First-principles data

- clean c-TaN(100) with a distorted structure, surface Ta atom (bonded to 5 N, and to C of the adsorbate; 0.5 Å below the adsorbate-free surface's top heavy atom) beside reacted acetic acid (split into C2H3O (on Ta) and OH (on Ta)), adsorbate coverage of 0.65 per nm²: r2SCAN+rVV10 (remark: the thin slab distorts; the surface is metastable, as it has a lower form; other products may be lower) shortest Ta–N bond 2.22 Å, length of the longest tantalum–nitrogen bond 2.36 Å, d(Ta–C_ads) 2.20 Å